r2SCAN+rVV10 predicts that orthorhombic FrCuCmS$_{3}$ (space group Cmcm) has an absolute value of the spin moment μ$_{S}$ at the Cu site (SOC included) of 0.28 μ_B, a magnitude of the Cm spin magnetic moment with spin-orbit coupling of 6.34 μ_B, an absolute value of the spin moment μ$_{S}$ at the S site (SOC included) of 0.13 μ_B and a total spin moment (SOC included) of 5.84 μB per formula unit.